* SrPbTiSnSe₆ (space group F4̄3m): PBE density of states within about 0.2 eV of the Fermi energy 0.513 states/eV per atom
* NbWMoS₆ (space group Cm), -1.5% biaxial strain in the (010) plane: GFN1-xTB (tight binding) density of states within about 0.2 eV of the Fermi energy 0.604 states/eV per atom, strain energy per atom 2.908 meV per atom, average in-plane normal stress (+ tensile, − compressive) -2.020 GPa
* TiMoS₄ (space group P6̄m2): LDA (VWN) (remark: doubtful) density of states within about 0.2 eV of the Fermi energy 0.207 states/eV per atom
* Ti₃VSi₂Ge₂ (space group Pmmm), at 8 GPa: revPBE density of states within about 0.2 eV of the Fermi energy 0.637 states/eV per atom
* Co₂SiGe (space group P4/mmm), +1% uniaxial strain along [110]: r2SCAN density of states within about 0.2 eV of the Fermi energy 0.217 states/eV per atom, average vF 6.945 10⁵ m/s, spin polarization P close to the Fermi level 16.70 %, largest atomic spin magnetic moment 0.972 μ_B
* Cu₃Pd₃Sb₂ (space group I4̄m2), on the lattice of Pt3Pd3Sb2: revTPSS density of states within about 0.2 eV of the Fermi energy 0.554 states/eV per atom
* CuMgAsBr, isolated sheet: PBE density of states within about 0.2 eV of the Fermi energy 0.231 states/eV per atom
* NiCu₂Zn (space group P4/mmm): PBE density of states within about 0.2 eV of the Fermi energy 0.289 states/eV per atom, average vF 6.238 10⁵ m/s
* NbCoCu (space group Imma), +2.4% uniaxial strain along [001], other dimensions held: r2SCAN density of states within about 0.2 eV of the Fermi energy 0.908 states/eV per atom, spin polarization P close to the Fermi level 2.01 %, largest atomic spin magnetic moment 1.760 μ_B, strain energy per atom 5.794 meV per atom, uniaxial tensile stress (negative in compression) 5.785 GPa
* cuprous telluride (Cu₂Te) (space group I4₁/amd): RPBE (remark: doubtful) density of states within about 0.2 eV of the Fermi energy 0.046 states/eV per atom
* Hf₃C₂ (space group P6₃/mmc), at 3 GPa: PBEsol density of states within about 0.2 eV of the Fermi energy 0.259 states/eV per atom
* HfZr₂CN₂ (space group Imm2), +5.4% shear strain between [001] and [100]: PBE density of states within about 0.2 eV of the Fermi energy 0.277 states/eV per atom, strain energy per atom 22.70 meV per atom, τ 11.00 GPa
* VNb₂CN₂ (space group P3m1): r2SCAN+rVV10 density of states within about 0.2 eV of the Fermi energy 0.542 states/eV per atom
* In₂NSb (space group P4̄m2): PW91 (remark: doubtful) density of states within about 0.2 eV of the Fermi energy 0.430 states/eV per atom, average vF 5.085 10⁵ m/s
* Zr₃MoN₄ (space group Cmmm), +1.5% uniaxial strain along [010], other dimensions held: LDA density of states within about 0.2 eV of the Fermi energy 0.311 states/eV per atom
* Cd₃SeTe₂ (space group C222), -1.5% biaxial strain in the (100) plane: PBE density of states within about 0.2 eV of the Fermi energy 0.008 states/eV per atom, strain energy per atom 2.957 meV per atom, average in-plane normal stress (+ tensile, − compressive) -0.990 GPa
* B2 CoFe (space group Pm-3m), +1.6% uniaxial strain along [001]: LDA density of states within about 0.2 eV of the Fermi energy 0.943 states/eV per atom, average vF 3.065 10⁵ m/s, spin polarization P close to the Fermi level -65.12 %, largest atomic spin magnetic moment 2.529 μ_B, strain energy per atom 0.797 meV per atom, uniaxial tensile stress (negative in compression) 1.665 GPa; vs experiment: unstrained CoFe (Pm-3m): ordered moment = 2.9 μB (for Fe, ordered alloy, neutron diffraction and magnetometer)
* B2 HfPt (space group Pm-3m): RPBE density of states within about 0.2 eV of the Fermi energy 0.820 states/eV per atom, average vF 5.972 10⁵ m/s, arithmetic mean of the Voigt and Reuss shear moduli 32.23 GPa, E_Hill 90.92 GPa, elastic stiffness coefficient c11 194.3 GPa, elastic stiffness coefficient c12 156.3 GPa
* Ga₃N₂Sb (space group P3m1), +1.5% biaxial strain in the (0001) plane: rev-vdW-DF2 (remark: doubtful: the k-mesh, or the interpolation on it, may be too coarse) density of states within about 0.2 eV of the Fermi energy 0.192 states/eV per atom
* HfZrN₂ (space group P6̄m2), -0.8% biaxial strain in the (0001) plane: LDA density of states within about 0.2 eV of the Fermi energy 0.258 states/eV per atom, strain energy per atom 3.166 meV per atom, average in-plane normal stress (+ tensile, − compressive) -5.211 GPa
* Hf₂Rh (space group I4/mcm), -1% biaxial strain in the (100) plane: PBEsol density of states within about 0.2 eV of the Fermi energy 1.403 states/eV per atom, strain energy per atom 0.454 meV per atom, average in-plane normal stress (+ tensile, − compressive) -0.339 GPa
* AuAg₂In₂ (space group Aea2), at 4 GPa: PBEsol (remark: doubtful) density of states within about 0.2 eV of the Fermi energy 0.371 states/eV per atom
* Ni₂GaBi (space group Pmn2₁), -0.75% uniaxial strain along [001]: PW91 density of states within about 0.2 eV of the Fermi energy 0.609 states/eV per atom
* MgCd (space group P3m1): PBE+SOC (remark: doubtful: the k-mesh, or the interpolation on it, may be too coarse) density of states within about 0.2 eV of the Fermi energy 0.390 states/eV per atom
* Zr2CO (space group R-3m): LDA density of states within about 0.2 eV of the Fermi energy 0.296 states/eV per atom, average vF 7.061 10⁵ m/s
* Zr2W3N5 (space group I4/mmm): PBEsol density of states within about 0.2 eV of the Fermi energy 0.550 states/eV per atom
* Re₃C (space group Cmcm): PBEsol density of states within about 0.2 eV of the Fermi energy 0.287 states/eV per atom
* Ta2Nb3C5 (space group C2/m): r2SCAN density of states within about 0.2 eV of the Fermi energy 0.331 states/eV per atom
* rutile niobium(IV) oxide (space group P4₂/mnm): r2SCAN+rVV10 density of states within about 0.2 eV of the Fermi energy 0.462 states/eV per atom
* VOCl, sheet, -1% biaxial strain in its plane: vdW-DF-C09 density of states within about 0.2 eV of the Fermi energy 0.898 states/eV per atom, spin polarization P close to the Fermi level 100 %, largest atomic spin magnetic moment 1.887 μ_B, strain energy per atom 2.101 meV per atom, mean normal membrane stress (tension positive) -1.092 N/m
* zirconium mononitride (ZrN) (space group P6₃/mmc): PBEsol density of states within about 0.2 eV of the Fermi energy 0.263 states/eV per atom
* simple cubic elemental antimony: PW91 density of states within about 0.2 eV of the Fermi energy 0.504 states/eV per atom, average vF 15.55 10⁵ m/s